First-principles data

[DFT-r2SCAN] Na2LiSb (P63/mmc): formation energy from the elements = -0.64 eV/atom
[DFT-r2SCAN] orthorhombic SnTlCsCl₅Br (Imm2, orthorhombic): effective mass of electrons = 0.52 m_0